We ran AFQMC on the volume (against r2SCAN) on Rb3OI (Pm-3m) and found that its AFQMC volume correction is -1.8 %.

When yttrium monoaluminate (Pnma) is calculated with AFQMC on the volume (against r2SCAN), the AFQMC volume correction is 0.2 %.